Relaxed structures from a DFT study of Mg on Al's site at the Al core of the 30° Shockley partial in AlP (F-43m)

They can include metastable forms and reference structures, such as a clean host or a free molecule. Learned potentials proposed many of the starting structures, and made any amorphous part.

The defect in the dipole's cell (Al287MgP288, charge -1), relaxed in r2SCAN:
576
Lattice="20.7067 -18.9869 0.9243 19.6401 18.9869 -0.847 0 0 15.4947" pbc="T T T"
P 12.063 9.066 -0.363
Al 14.313 9.852 -0.251
Al 27.747 9.881 -0.3
P 16.6 5.915 -0.201
P 23.325 5.916 -0.16
Al 18.839 6.701 -0.165
Al 25.55 6.713 -0.208
P 18.817 9.072 -0.182
P 25.523 9.076 -0.22
Al 21.055 9.862 -0.173
P 14.339 12.232 -0.232
Al 16.59 13.018 -0.157
Al 23.295 13.028 -0.167
P 21.166 2.755 -0.081
Al 23.387 3.548 -0.095
P 21.059 12.232 -0.143
P 16.645 15.392 -0.079
P 23.319 15.395 -0.092
Al 21.302 0.387 0.039
Al 18.895 16.2 -0.049
Al 12.554 -2.814 0.246
Al 25.922 -2.78 0.238
P 28.286 -6.723 0.379
Al 10.37 -6.077 0.445
P 10.399 -3.761 0.45
P 30.542 -3.494 0.383
Al 30.531 -5.893 0.468
P 8.106 -6.756 0.579
Al 5.905 -2.776 0.705
Al 32.815 -2.731 0.766
P 5.958 -0.405 0.908
Al 3.793 0.414 0.948
P 39.753 -0.41 1.016
P 32.957 -0.349 1.064
Al 37.556 0.401 1.063
P 4.083 2.778 1.167
Al 6.378 3.509 1.253
P 6.421 5.897 1.336
Al 33.308 3.617 1.396
P 33.35 5.975 1.453
Al 8.683 6.661 1.495
P 9.265 -0.613 1.622
P 11.032 2.697 1.596
P 31.073 2.932 1.569
P 13.215 5.906 1.644
Al 28.871 6.787 1.623
P 28.868 9.133 1.629
Al 10.939 9.88 1.553
Al 13.267 3.527 1.713
P 26.669 5.93 1.725
Al 15.46 6.695 1.722
P 15.448 9.071 1.697
Al 24.408 9.868 1.726
P 17.807 2.76 1.823
Al 20.036 3.547 1.844
Al 26.724 3.56 1.786
P 19.972 5.917 1.78
Al 22.203 6.706 1.776
P 22.176 9.074 1.761
Al 17.693 9.858 1.752
P 17.707 12.231 1.78
P 24.406 12.233 1.754
Al 19.949 13.025 1.801
P 28.983 -0.424 1.907
Al 11.381 0.353 1.923
P 24.508 2.757 1.852
P 19.991 15.397 1.877
Al 22.23 16.206 1.863
P 15.761 -0.404 1.979
P 22.405 -0.411 2.003
Al 17.965 0.393 1.966
Al 24.613 0.389 1.993
P 18.075 -16.213 2.109
Al 20.314 -15.412 2.083
P 20.324 -3.563 2.112
Al 15.863 -2.771 2.114
Al 22.553 -2.779 2.121
P 20.385 -13.04 2.161
Al 22.629 -12.254 2.176
Al 15.938 -12.232 2.217
P 15.941 -9.868 2.249
P 22.65 -9.88 2.202
Al 18.172 -9.084 2.203
P 18.15 -6.716 2.19
P 24.887 -6.73 2.222
Al 20.382 -5.932 2.175
P 13.659 -3.584 2.192
P 27.085 -3.569 2.207
Al 29.321 -2.746 2.25
Al 31.04 0.656 2.165
Al 24.898 -9.106 2.251
Al 13.688 -5.946 2.25
Al 27.13 -5.943 2.291
Al 9.257 -2.904 2.327
P 29.407 -9.927 2.382
Al 11.48 -9.127 2.367
P 11.482 -6.787 2.382
P 31.664 -6.71 2.431
Al 6.997 -5.958 2.533
Al 33.922 -5.944 2.615
P 7.01 -3.6 2.598
P 33.971 -3.561 2.687
Al 36.246 -2.785 2.786
Al 7.305 0.312 2.791
P 2.682 -0.406 2.853
Al 0.498 0.408 2.899
P 36.434 -0.413 2.973
Al 34.221 0.378 3.026
P 7.557 2.681 3.173
P 34.383 2.758 3.296
Al 32.238 6.766 3.411
Al 9.838 3.439 3.484
P 9.821 5.846 3.456
P 29.994 6.039 3.542
P 12.067 9.073 3.51
Al 30.028 3.693 3.553
Al 12.062 6.68 3.559
Al 14.317 9.86 3.621
Al 27.749 9.901 3.578
P 14.339 12.243 3.637
P 14.426 2.756 3.685
P 27.857 2.764 3.715
Al 16.66 3.546 3.74
P 16.602 5.918 3.674
P 23.326 5.92 3.716
Al 18.841 6.703 3.71
Al 25.551 6.72 3.664
P 18.82 9.075 3.692
P 25.526 9.085 3.655
Al 21.058 9.866 3.7
P 21.066 12.236 3.729
Al 16.591 13.025 3.717
Al 23.303 13.036 3.703
P 21.164 2.757 3.796
Al 23.386 3.552 3.779
P 16.646 15.4 3.797
P 23.34 15.403 3.77
Al 18.9 16.204 3.828
P 12.414 -0.42 3.927
P 19.071 -0.4 3.929
P 25.75 -0.409 3.943
Al 14.609 0.389 3.885
Al 21.288 0.389 3.925
Al 27.965 0.381 3.883
P 21.42 -16.207 4.009
Al 23.677 -15.414 4.029
Al 19.193 -2.768 4.038
Al 16.97 -15.418 4.06
P 17.038 -13.044 4.138
P 23.748 -13.039 4.111
Al 19.274 -12.25 4.106
P 19.289 -9.878 4.136
Al 21.528 -9.092 4.137
P 21.513 -6.72 4.118
Al 17.026 -5.923 4.127
Al 23.753 -5.939 4.145
P 16.972 -3.556 4.067
P 23.699 -3.567 4.076
Al 12.517 -2.785 4.11
Al 25.935 -2.773 4.114
Al 26.009 -12.278 4.185
P 26.035 -9.892 4.197
Al 14.823 -9.076 4.196
P 14.8 -6.714 4.191
P 28.296 -6.711 4.248
P 30.567 -3.469 4.243
P 12.596 -9.867 4.299
Al 28.286 -9.106 4.296
Al 10.348 -5.974 4.304
Al 30.54 -5.878 4.336
P 10.333 -3.631 4.285
P 8.107 -6.734 4.452
Al 5.933 -2.758 4.567
Al 32.862 -2.764 4.631
P 6.021 -0.39 4.684
Al 3.84 0.407 4.77
Al 31.131 0.65 4.771
P 39.75 -0.406 4.906
Al 37.543 0.398 4.941
P 33.196 -0.432 5.006
P 4.1 2.774 5.026
Al 6.398 3.497 5.102
P 6.429 5.892 5.194
Al 33.342 3.636 5.259
P 33.364 5.99 5.323
Al 8.688 6.663 5.363
Al 10.94 9.883 5.426
P 11.028 2.71 5.48
P 31.136 2.905 5.467
P 13.216 5.912 5.519
Al 28.881 6.785 5.492
P 28.87 9.138 5.504
P 9.122 -0.532 5.565
Al 13.257 3.531 5.593
Al 26.727 3.567 5.636
P 26.675 5.937 5.595
Al 15.46 6.699 5.596
Al 22.2 6.709 5.649
P 15.451 9.076 5.568
P 22.175 9.077 5.635
Al 17.696 9.863 5.625
Al 24.406 9.873 5.599
P 24.404 12.236 5.627
P 17.799 2.761 5.7
P 24.514 2.76 5.721
Al 20.029 3.547 5.719
P 19.968 5.918 5.656
P 17.715 12.237 5.652
Al 19.959 13.032 5.673
P 20.013 15.404 5.748
Al 22.26 16.213 5.731
P 29.21 -0.349 5.826
Al 11.22 0.346 5.833
Al 17.925 0.393 5.843
P 15.706 -0.395 5.862
P 22.425 -0.406 5.873
Al 24.641 0.392 5.86
P 18.076 -16.215 5.979
Al 20.317 -15.414 5.955
P 20.388 -13.041 6.035
Al 22.633 -12.251 6.05
Al 20.386 -5.927 6.048
P 20.329 -3.558 5.985
Al 15.83 -2.761 5.99
Al 22.56 -2.774 5.994
Al 15.95 -12.223 6.088
P 15.946 -9.86 6.121
P 22.658 -9.876 6.075
Al 18.178 -9.078 6.076
Al 24.906 -9.096 6.121
P 18.154 -6.71 6.062
P 24.903 -6.717 6.093
Al 13.665 -5.918 6.126
P 13.614 -3.554 6.07
P 27.123 -3.543 6.075
Al 29.365 -2.708 6.116
Al 11.463 -9.067 6.24
Al 27.149 -5.925 6.162
Al 9.203 -2.752 6.206
P 29.409 -9.924 6.253
P 11.441 -6.707 6.26
P 31.665 -6.705 6.302
Al 6.99 -5.945 6.404
Al 33.928 -5.957 6.497
P 7.002 -3.597 6.468
P 33.982 -3.579 6.575
Al 7.271 0.362 6.626
Al 36.252 -2.787 6.67
P 2.762 -0.398 6.719
Al 0.556 0.403 6.768
P 36.461 -0.415 6.882
Al 34.276 0.429 6.923
P 7.531 2.722 7.056
P 34.412 2.791 7.171
P 9.817 5.856 7.332
Al 32.242 6.774 7.273
Al 9.819 3.452 7.352
Al 30.011 3.658 7.395
P 30.008 6.008 7.409
Al 12.06 6.681 7.434
P 12.067 9.075 7.385
Al 27.748 9.915 7.449
P 16.597 5.918 7.549
Al 25.55 6.724 7.534
P 25.527 9.091 7.527
Al 14.319 9.855 7.497
P 14.346 12.234 7.515
P 14.414 2.757 7.564
P 27.839 2.789 7.588
Al 16.65 3.545 7.618
Al 23.386 3.555 7.646
P 23.326 5.923 7.587
Al 18.836 6.704 7.584
P 18.819 9.077 7.566
Al 21.058 9.87 7.574
P 21.07 12.242 7.604
Al 16.598 13.022 7.591
Al 23.308 13.042 7.58
Al 28.013 0.43 7.717
P 21.164 2.758 7.666
P 16.66 15.397 7.672
P 23.353 15.412 7.652
Al 18.916 16.202 7.7
P 12.327 -0.4 7.839
P 19.068 -0.4 7.787
P 25.807 -0.401 7.802
Al 14.544 0.389 7.78
Al 21.287 0.389 7.786
P 21.433 -16.209 7.877
Al 17.001 -15.405 7.937
Al 23.691 -15.421 7.891
P 16.963 -3.555 7.929
P 23.717 -3.559 7.945
Al 19.187 -2.767 7.905
P 17.049 -13.034 8.011
P 23.755 -13.044 7.981
Al 26.014 -12.276 8.044
Al 19.285 -12.244 7.98
P 19.298 -9.873 8.007
Al 21.536 -9.087 8.009
P 21.522 -6.714 7.988
Al 17.021 -5.921 7.994
Al 23.763 -5.933 8.016
Al 12.471 -2.758 8.002
Al 25.958 -2.771 7.982
P 26.036 -9.89 8.065
Al 14.821 -9.071 8.063
P 14.793 -6.709 8.053
P 28.296 -6.711 8.122
P 30.559 -3.481 8.122
P 12.589 -9.855 8.154
Al 28.287 -9.107 8.168
Al 10.311 -5.882 8.201
Al 30.541 -5.89 8.212
P 10.253 -3.514 8.206
P 8.099 -6.718 8.328
Al 5.956 -2.766 8.444
Al 32.841 -2.79 8.502
P 6.133 -0.398 8.581
Al 3.922 0.4 8.658
P 33.102 -0.41 8.818
P 39.796 -0.409 8.772
Al 37.598 0.405 8.814
P 4.101 2.774 8.901
Al 6.378 3.539 8.972
Al 33.37 3.641 9.137
P 6.423 5.921 9.067
P 33.36 5.991 9.189
Al 8.686 6.669 9.24
Al 31.12 0.644 9.282
P 31.125 2.934 9.349
Al 10.941 9.883 9.302
P 10.997 2.697 9.355
P 13.208 5.901 9.396
Al 28.881 6.782 9.353
P 15.447 9.071 9.447
P 28.87 9.134 9.366
Al 13.238 3.516 9.47
Al 26.714 3.574 9.525
P 19.967 5.918 9.528
P 26.673 5.941 9.465
Al 15.453 6.693 9.473
Al 22.199 6.71 9.522
P 22.175 9.078 9.508
Al 17.692 9.86 9.5
Al 24.407 9.875 9.472
P 17.713 12.235 9.529
P 24.406 12.24 9.506
Al 19.957 13.031 9.549
P 17.797 2.76 9.571
P 24.508 2.759 9.588
Al 20.027 3.547 9.589
P 20.013 15.404 9.627
Al 22.26 16.214 9.61
P 15.713 -0.4 9.718
P 22.434 -0.407 9.726
P 29.12 -0.39 9.74
Al 17.927 0.391 9.703
Al 24.651 0.392 9.715
Al 20.334 -15.413 9.828
P 20.332 -3.559 9.847
Al 11.191 0.344 9.805
P 18.094 -16.209 9.858
P 20.396 -13.04 9.907
Al 22.641 -12.252 9.92
P 22.66 -9.877 9.947
Al 18.179 -9.079 9.945
P 18.155 -6.712 9.927
Al 20.387 -5.928 9.916
P 13.611 -3.562 9.931
Al 15.826 -2.765 9.857
Al 22.563 -2.775 9.86
Al 15.952 -12.224 9.96
P 15.946 -9.862 9.986
Al 24.908 -9.099 9.993
P 24.901 -6.719 9.967
Al 13.665 -5.922 9.994
Al 27.147 -5.932 10.04
P 27.119 -3.548 9.957
Al 29.374 -2.765 10.023
P 29.409 -9.92 10.128
Al 11.462 -9.068 10.099
P 11.438 -6.707 10.11
P 31.665 -6.707 10.181
Al 6.995 -5.941 10.288
Al 9.223 -2.743 10.255
Al 33.928 -5.956 10.366
P 7.01 -3.589 10.365
P 33.979 -3.579 10.441
Al 36.25 -2.786 10.534
P 2.78 -0.396 10.588
Al 0.567 0.4 10.644
Al 7.227 0.39 10.579
P 36.453 -0.41 10.71
P 9.306 -0.503 10.835
Al 34.266 0.43 10.798
P 7.49 2.755 10.924
P 34.403 2.796 11.057
Al 32.242 6.764 11.147
Al 9.79 3.437 11.226
P 9.81 5.847 11.209
Al 29.989 3.674 11.329
P 29.999 6.02 11.27
Al 12.053 6.672 11.309
P 12.064 9.068 11.26
Al 27.749 9.896 11.32
P 14.417 2.742 11.436
P 16.596 5.913 11.423
Al 25.548 6.722 11.408
P 18.817 9.073 11.44
P 25.525 9.085 11.399
Al 14.313 9.857 11.372
Al 21.056 9.865 11.448
P 14.336 12.24 11.393
P 21.163 2.756 11.534
P 27.822 2.781 11.464
Al 16.65 3.541 11.491
Al 23.382 3.552 11.518
P 23.325 5.92 11.457
Al 18.836 6.701 11.458
P 21.065 12.236 11.479
Al 16.589 13.024 11.465
Al 23.302 13.036 11.456
P 16.644 15.401 11.546
P 23.34 15.406 11.534
P 19.081 -0.403 11.642
Al 21.294 0.387 11.642
Al 18.901 16.203 11.572
P 12.431 -0.425 11.744
P 25.766 -0.408 11.669
Al 14.62 0.375 11.671
Al 27.968 0.422 11.676
P 21.435 -16.211 11.757
Al 16.995 -15.405 11.812
Al 23.69 -15.423 11.769
P 16.974 -3.561 11.79
P 23.704 -3.567 11.816
Al 19.194 -2.77 11.77
P 17.048 -13.034 11.884
P 23.753 -13.046 11.857
Al 26.009 -12.271 11.924
Al 19.284 -12.246 11.851
P 19.294 -9.874 11.879
P 26.033 -9.889 11.943
Al 14.825 -9.08 11.931
Al 21.533 -9.091 11.88
P 14.802 -6.72 11.914
P 21.515 -6.718 11.86
Al 17.027 -5.927 11.861
Al 23.756 -5.94 11.89
Al 12.514 -2.784 11.891
Al 25.941 -2.777 11.863
P 12.595 -9.87 12.007
Al 28.285 -9.108 12.044
P 28.293 -6.716 12
P 30.566 -3.484 12.021
Al 10.346 -5.974 12.098
Al 30.538 -5.888 12.092
P 10.325 -3.632 12.14
P 8.106 -6.739 12.203
Al 5.936 -2.769 12.326
Al 32.868 -2.764 12.382
P 6.061 -0.396 12.499
P 39.759 -0.405 12.633
Al 3.868 0.404 12.565
P 33.173 -0.435 12.661
Al 37.546 0.397 12.685
P 4.088 2.777 12.787
Al 6.363 3.543 12.855
Al 33.328 3.658 13.026
P 6.416 5.922 12.951
P 33.37 6.008 13.066
Al 8.682 6.668 13.113
P 10.974 2.652 13.224
P 31.112 2.996 13.228
Al 28.878 6.772 13.231
P 28.87 9.122 13.239
Al 10.938 9.88 13.175
Al 13.229 3.487 13.339
P 13.198 5.878 13.268
P 26.667 5.937 13.338
Al 15.445 6.681 13.344
P 15.442 9.062 13.318
Al 24.404 9.862 13.347
P 17.81 2.759 13.442
Al 26.702 3.571 13.404
P 19.971 5.916 13.401
Al 22.202 6.704 13.396
P 22.173 9.071 13.382
Al 17.688 9.854 13.372
P 17.706 12.229 13.399
P 24.397 12.225 13.38
Al 19.95 13.025 13.422
P 24.496 2.755 13.461
Al 20.037 3.547 13.463
P 19.996 15.398 13.497
Al 22.238 16.21 13.484
P 28.992 -0.45 13.628
P 15.792 -0.412 13.591
P 22.406 -0.412 13.597
Al 11.168 0.293 13.643
Al 17.984 0.393 13.578
Al 24.615 0.386 13.585
Mg 31.165 0.595 13.572
P 18.079 -16.217 13.733
Al 20.321 -15.418 13.703
P 20.326 -3.562 13.721
Al 15.866 -2.778 13.731
Al 22.555 -2.779 13.733
P 20.386 -13.045 13.782
Al 22.632 -12.259 13.795
Al 15.955 -12.215 13.835
P 22.649 -9.885 13.822
Al 18.179 -9.077 13.819
P 18.153 -6.711 13.801
P 24.881 -6.738 13.843
Al 20.384 -5.93 13.79
P 13.662 -3.595 13.802
P 27.078 -3.59 13.832
P 15.948 -9.855 13.861
Al 24.896 -9.113 13.872
Al 13.691 -5.954 13.867
Al 27.125 -5.958 13.915
Al 29.31 -2.767 13.892
P 29.406 -9.923 14.004
Al 11.481 -9.134 13.972
P 11.485 -6.796 13.981
P 31.662 -6.712 14.056
Al 9.219 -2.906 14.13
Al 6.987 -5.975 14.158
P 6.981 -3.622 14.24
Al 33.919 -5.948 14.251
P 33.962 -3.57 14.34
Al 36.235 -2.79 14.415
P 2.719 -0.4 14.469
Al 0.521 0.403 14.513
Al 7.094 0.387 14.505
P 36.431 -0.417 14.619
Al 34.232 0.399 14.66
P 9.195 -0.606 14.811
P 7.495 2.735 14.801
P 34.389 2.776 14.923
Al 32.237 6.752 15.028
Al 9.804 3.437 15.1
P 9.809 5.843 15.08
Al 29.979 3.699 15.154
P 29.984 6.042 15.167
Al 12.055 6.671 15.179
P 14.431 2.745 15.303
P 27.814 2.775 15.33
Al 16.662 3.544 15.359
P 12.503 -0.449 15.52
P 19.091 -0.404 15.538
Al 14.671 0.382 15.501
Al 27.876 0.398 15.482
P 21.422 -16.21 15.633
P 25.686 -0.417 15.554
Al 16.977 -15.412 15.685
Al 23.677 -15.417 15.651
P 23.746 -13.043 15.733
Al 19.275 -12.249 15.727
P 21.506 -6.723 15.737
Al 17.033 -5.93 15.743
P 16.985 -3.565 15.678
P 23.687 -3.574 15.694
Al 19.203 -2.771 15.652
P 17.039 -13.039 15.76
Al 26.006 -12.28 15.81
P 19.287 -9.877 15.755
P 26.03 -9.897 15.822
Al 14.826 -9.087 15.813
Al 21.526 -9.094 15.756
P 14.81 -6.727 15.802
Al 23.746 -5.945 15.766
P 12.6 -9.884 15.903
Al 28.282 -9.113 15.92
